Crystal	Space group	System	Functional	Result
Pb2WO5	No. 62	-	PET-OMat-S (machine-learned potential)	minimum optical phonon frequency ω_min at the Γ point (imaginary modes negative) -95.56 cm-1
Y3AlO6	Cm	-	MACE-MPA-0 (machine-learned potential)	minimum optical phonon frequency ω_min at the Γ point (imaginary modes negative) 78.02 cm-1
NbN	No. 109	biaxial ε∥ = -1.5%, (001) plane	DFT (PBE)	minimum optical phonon frequency ω_min at the Γ point (imaginary modes negative) 219.5 cm-1
Mg3Zn5Te8	Pm	-	MACE-MPA-0+D3(BJ) (machine-learned potential)	minimum optical phonon frequency ω_min at the Γ point (imaginary modes negative) 33.66 cm-1
Mn5Co4Ni	P4/mmm	-	MACE-MPA-0 (machine-learned potential)	minimum optical phonon frequency ω_min at the Γ point (imaginary modes negative) 91.58 cm-1
YRh3C	No. 221	uniaxial ε_[111] = +3%, ε⊥ = 0	PET-OMAD-S (machine-learned potential)	minimum optical phonon frequency ω_min at the Γ point (imaginary modes negative) 119.3 cm-1
NiAs2	No. 225	uniaxially strained by +0.5% along [110]	MACE-MPA-0 (machine-learned potential)	minimum optical phonon frequency ω_min at the Γ point (imaginary modes negative) 129.1 cm-1
1T-TiSe2	No. 164	biaxial ε∥ = -1.5%, (0001) plane	DFT-LDA	minimum optical phonon frequency ω_min at the Γ point (imaginary modes negative) 144.4 cm-1
ordered Cd0.5Zn0.5S0.5Se0.5	No. 25	-	PET-MAD-S 1.6 (machine-learned potential)	minimum optical phonon frequency ω_min at the Γ point (imaginary modes negative) 62.84 cm-1
Cd2BeS3	No. 156	-	DFT (PBEsol)	minimum optical phonon frequency ω_min at the Γ point (imaginary modes negative) 33.80 cm-1; mean electronic dielectric constant ε∞ 6.052; static refractive index n(0) averaged over directions 2.460
CoCl2	-	two-dimensional (2D) nanosheet, in-plane εxx = εyy = +1.2%	DFT-LDA	minimum optical phonon frequency ω_min at the Γ point (imaginary modes negative) 158.3 cm-1
ordered AgGa0.5Al0.5S2	No. 82	-	PET-OMAD-S (machine-learned potential)	minimum optical phonon frequency ω_min at the Γ point (imaginary modes negative) 34.51 cm-1
Na3H6TaO7	No. 146	-	MACE-MPA-0 (machine-learned potential)	minimum optical phonon frequency ω_min at the Γ point (imaginary modes negative) 116.6 cm-1
ZnSnPAs	No. 24	-	MACE-MPA-0 (machine-learned potential)	minimum optical phonon frequency ω_min at the Γ point (imaginary modes negative) 76.27 cm-1
ordered Ga3.5Al0.5NP3	No. 160	-	MACE-MPA-0 (machine-learned potential)	minimum optical phonon frequency ω_min at the Γ point (imaginary modes negative) 39.31 cm-1
AgPO3	R3m	-	DFT (PBE)	minimum optical phonon frequency ω_min at the Γ point (imaginary modes negative) -119.2 cm-1; mean electronic dielectric constant ε∞ 3.152; static refractive index n(0) averaged over directions 1.776